{"formula": "tetragonal Nb4N3", "sg": "I4/mmm, no. 139", "case": "substitutional Co impurity at the Nb site (Co_Nb), the lowest of the inequivalent sites", "xc": "DFT-r2SCAN", "remark": "not checked against measurements", "solution energy (against bulk Co and bulk Nb) [eV]": 2.13}
{"formula": "Ru", "sg": "P63/mmc", "case": "interstitial O, most stable site, O next to 4 Ru, O taken from H2O with release of H2", "xc": "DFT-r2SCAN", "remark": "this method missed its lab check on heats of solution", "solution energy (without zero-point energy) [eV]": 3.64, "solution energy (with zero-point energy) [eV]": 3.46}
{"formula": "Mo2N", "sg": "I41/amd", "case": "Ni on N's site, rich limits set by the pure elements or spontaneous vacancies, ignoring other compounds", "xc": "DFT-r2SCAN", "remark": "not checked against measurements; the host's order may not be its lowest; the perfect host can distort, which makes this less sure", "solution energy (Mo-rich, Ni from bulk Ni) [eV]": 3.55, "solution energy (N-rich, Ni from bulk Ni) [eV]": 3.59}
{"formula": "TiSi2", "sg": "Cmcm", "case": "F trapped at a vacancy of Ti, F next to 1 Si, host Si displaced off the lattice sites, including the vacancy's formation, F taken from F2 gas, removed Ti referred to the pure element", "xc": "PBEsol on rescaled r²SCAN geometries", "remark": "not checked against measurements", "solution energy (without zero-point energy) [eV]": 1.53, "solution energy (with zero-point energy from r2SCAN) [eV]": 1.56}
{"formula": "Ga interstitial in a-Si3N4", "case": "charge +1, Fermi level at mid-gap, mean over cells' lowest sites", "xc": "r²SCAN+rVV10 on r²SCAN geometries", "remark": "not checked against measurements; a learned potential made the glass; the guest binds to a flaw of the glass in some cells; the glass settled further in some cells", "solution energy (against bulk Ga) [eV]": 0.89, "solution energy (against a free Ga atom) [eV]": -2.14}
{"formula": "a-C:H with 36 at.% H (modeled as C96H54)", "case": "one Ar atom, at one cell's lowest site, centred 2.64 Å from the nearest atom of the undisturbed glass, closest contact Ar to H 2.68 Å", "xc": "PBE0-D3(BJ) on r²SCAN+rVV10 geometries", "remark": "not checked against measurements; the glass is a bond-switching model", "solution energy (from the free gas, negative if bound) [eV]": -0.21}
{"formula": "cubic tantalum monocarbide", "sg": "Fm-3m, no. 225", "case": "F bound to the Ta vacancy, F next to 5 Ta and 7 C, host C displaced off the lattice sites, including the vacancy's formation, F taken from HF with release of H2, removed Ta referred to the pure element", "xc": "DFT-r2SCAN", "remark": "not checked against measurements", "solution energy (without zero-point energy) [eV]": 5.92, "solution energy (with zero-point energy) [eV]": 5.84}
{"formula": "a-Si:H with 10 at.% H (H12Si108 model)", "case": "one triplet O2 molecule, at one cell's lowest site, centred 2.8 Å from the nearest atom of the undisturbed glass, closest contact O to Si 2.49 Å", "xc": "rev-vdW-DF2 on r²SCAN+rVV10 geometries", "remark": "not checked against measurements; a learned potential made the glass; the search can miss sites where the gas takes an electron or reacts; for the intact gas, which may also react with the glass; the gas is partly an ion, which semilocal DFT favours; some of the gas's spin passes to the glass", "solution energy (from the free gas, negative if bound) [eV]": -0.24}
{"formula": "an extra Ga atom in phosphosilicate glass with one P to eight Si", "case": "charge +1, Fermi level at mid-gap, mean over cells' lowest sites", "xc": "PBEsol on r²SCAN geometries", "remark": "not checked against measurements; the glass is a bond-switching model", "solution energy (against bulk Ga) [eV]": 0.62, "solution energy (against a free Ga atom) [eV]": -2.44}
{"formula": "Ru interstitial in a-TaB2", "case": "relaxed from the largest voids, mean over sites", "xc": "RPBE on r²SCAN geometries", "remark": "not checked against measurements; a learned potential made the glass", "solution energy (against bulk Ru) [eV]": 0.21}
{"formula": "Rh interstitial in a-TiN", "case": "relaxed from the largest voids, mean over sites", "xc": "RPBE on r²SCAN geometries", "remark": "not checked against measurements; a learned potential made the glass", "solution energy (against bulk Rh) [eV]": 0.61}
{"formula": "tetragonal copper dialuminide", "sg": "I4/mcm, no. 140", "case": "substitutional Na impurity at the Cu site (Na_Cu)", "xc": "PBEsol on r²SCAN geometries", "remark": "not checked against measurements", "solution energy (against bulk Na and bulk Cu) [eV]": 3.03}
{"formula": "VC", "sg": "Fm-3m", "case": "interstitial H, most stable site, H next to 1 C, H taken from H2 gas", "xc": "r²SCAN+rVV10 on rescaled r²SCAN geometries", "remark": "not checked against measurements; run without spin, though r2SCAN would give the crystal moments", "solution energy (without zero-point energy) [eV]": 1.66, "solution energy (with zero-point energy from r2SCAN) [eV]": 1.80}
{"formula": "cubic copper", "sg": "Fm-3m, no. 225", "case": "I–vacancy complex, I next to 12 Cu, including the vacancy's formation, I taken from HI with release of H2", "xc": "RPBE on rescaled r²SCAN geometries", "remark": "not checked against measurements", "solution energy (without zero-point energy) [eV]": 2.87, "solution energy (with zero-point energy from r2SCAN) [eV]": 2.89}
{"formula": "interstitial Cu in phosphosilicate glass, one P to every eight Si", "case": "charge +1, Fermi level at mid-gap, mean over cells' lowest sites", "xc": "DFT-r2SCAN", "remark": "not checked against measurements; the glass is a bond-switching model", "solution energy (against bulk Cu) [eV]": 1.54, "solution energy (against a free Cu atom) [eV]": -2.36}
{"formula": "hexagonal pentatitanium trisilicide", "sg": "P63/mcm, no. 193", "case": "W interstitial (W_i)", "xc": "optB86b-vdW on r²SCAN geometries", "remark": "not checked against measurements; it pushes an atom of Si off its site", "solution energy (against bulk W) [eV]": 2.73}
{"formula": "Si2N2O in the amorphous state", "case": "one H2 molecule, at one cell's lowest site, centred 2.7 Å from the nearest atom of the undisturbed glass, closest contact H to N 2.36 Å", "xc": "rev-vdW-DF2 on r²SCAN+rVV10 geometries", "remark": "not checked against measurements; a learned potential made the glass", "solution energy (from the free gas, negative if bound) [eV]": -0.05}
{"formula": "phosphosilicate glass (P/Si molar ratio 0.125, simulated as Si32P4O74)", "case": "one HCl molecule, at one cell's lowest site, centred 2.68 Å from the nearest atom of the undisturbed glass, closest contact H to O 1.59 Å", "xc": "rev-vdW-DF2 on r²SCAN+rVV10 geometries", "remark": "not checked against measurements; the glass is a bond-switching model; for the intact gas, which may also react with the glass", "solution energy (from the free gas, negative if bound) [eV]": -0.24}
{"formula": "cubic nickel monoaluminide", "sg": "Pm-3m, no. 221", "case": "Ar bound to the Ni vacancy, Ar next to 8 Al and 6 Ni, including the vacancy's formation, Ar taken from Ar gas, removed Ni referred to the pure element", "xc": "DFT-r2SCAN", "remark": "not checked against measurements", "solution energy (without zero-point energy) [eV]": 8.57, "solution energy (with zero-point energy) [eV]": 8.61}
{"formula": "Ta2N", "sg": "P-31m", "case": "interstitial Mn", "xc": "DFT-r2SCAN", "remark": "not checked against measurements; it pushes an atom of N off its site", "solution energy (against bulk Mn) [eV]": 5.67}
{"formula": "tetragonal tungsten disilicide", "sg": "I4/mmm, no. 139", "case": "substitutional Li impurity at the W site (Li_W), rich limits set by the pure elements or spontaneous vacancies, ignoring other compounds", "xc": "DFT-r2SCAN", "remark": "not checked against measurements; may not be converged with the cell's size", "solution energy (W-rich, Li from bulk Li) [eV]": 2.34, "solution energy (Si-rich, Li from bulk Li) [eV]": 1.41}
{"formula": "hydrogenated amorphous silicon nitride (SiN:H) with 20% H (modelled as Si44N62H26)", "case": "one Xe atom, at one cell's lowest site, centred 2.87 Å from the nearest atom of the undisturbed glass, closest contact Xe to H 2.88 Å", "xc": "rev-vdW-DF2 on r²SCAN+rVV10 geometries", "remark": "not checked against measurements; the glass is a bond-switching model", "solution energy (from the free gas, negative if bound) [eV]": -0.48}
{"formula": "an extra Cu atom in amorphous Ge2As3Se5", "case": "charge +2, Fermi level at mid-gap, mean over cells' lowest sites", "xc": "DD-PBE0 on r²SCAN geometries", "remark": "not checked against measurements; a learned potential made the glass; the guest binds to a flaw of the glass in some cells; charge or spin leaves the guest in some cells", "solution energy (against a free Cu atom) [eV]": -2.24}
{"formula": "Ni interstitial in a-CaMgSi2O6", "case": "charge -1, Fermi level at mid-gap, mean over cells' lowest sites", "xc": "DFT-r2SCAN", "remark": "not checked against measurements; a learned potential made the glass", "solution energy (against bulk Ni) [eV]": 3.68, "solution energy (against a free Ni atom) [eV]": -0.91}